Computed values

At the HSE06 (partly with r²SCAN force constants) + T-matrix and Boltzmann transport level, a vacancy on O's site in ZnInGaO4 [R3m] (ordered model, (1 Ga + 3 Zn)-coordinated O site, charge +2, no free-carrier scattering, 1e20 defects/cm³) (remark: the same calculation in r2SCAN missed its lab check on dopants that give free carriers; the defect's scattering is probably a little low; the real, disordered material conducts heat much less well; a lower structure may have been missed; this charge state may not be the stable one) shows an average phonon-defect scattering rate at 0.5 THz of 0.062 ns⁻¹, an average phonon-defect scattering rate at 1 THz of 1.0 ns⁻¹, an average phonon-defect scattering rate at 1.5 THz of 5.7 ns⁻¹ and an average phonon-defect scattering rate at 2 THz of 36 ns⁻¹.
According to r²SCAN + T-matrix and Boltzmann transport, P on the O site (PO) in bixbyite diindium trioxide [Ia-3] (charge +3, P relaxed off the site, like an interstitial beside a vacancy, no free-carrier scattering, 1e20 defects/cm³) (remark: this method missed its lab check on dopants that give free carriers; the defect's scattering is probably a little low) has an average phonon-defect scattering rate at 0.5 THz of 0.38 ns⁻¹, an average phonon-defect scattering rate at 1 THz of 7.9 ns⁻¹, an average phonon-defect scattering rate at 1.5 THz of 81 ns⁻¹, an average phonon-defect scattering rate at 2 THz of 230 ns⁻¹, an average phonon-defect scattering rate at 3 THz of 180 ns⁻¹ and an average phonon-defect scattering rate at 4 THz of 170 ns⁻¹.
At the r²SCAN + T-matrix and Boltzmann transport level, the Mn interstitial (Mn_i) in 3C-carborundum (charge +2, 5 unpaired electrons, no free-carrier scattering, 1e20 defects/cm³) (remark: this method missed its lab check on dopants that give free carriers; the defect's scattering is probably a little low; leaves out scattering by the defect's spin or reorientation) shows an average phonon-defect scattering rate at 2 THz of 0.38 ns⁻¹, an average phonon-defect scattering rate at 3 THz of 2.5 ns⁻¹, an average phonon-defect scattering rate at 4 THz of 12 ns⁻¹, an average phonon-defect scattering rate at 6 THz of 210 ns⁻¹, an average phonon-defect scattering rate at 8 THz of 130 ns⁻¹ and an average phonon-defect scattering rate at 12 THz of 130 ns⁻¹.
At the r²SCAN + T-matrix and Boltzmann transport level, the Zn interstitial (Zn_i) in monoclinic gallium sesquioxide (charge +2, no free-carrier scattering, 1e20 defects/cm³) (remark: this method missed its lab check on dopants that give free carriers; the defect's scattering is probably a little low) shows an average phonon-defect scattering rate at 1.5 THz of 8.2 ns⁻¹, an average phonon-defect scattering rate at 2 THz of 54 ns⁻¹, an average phonon-defect scattering rate at 3 THz of 170 ns⁻¹, an average phonon-defect scattering rate at 4 THz of 160 ns⁻¹ and an average phonon-defect scattering rate at 6 THz of 150 ns⁻¹.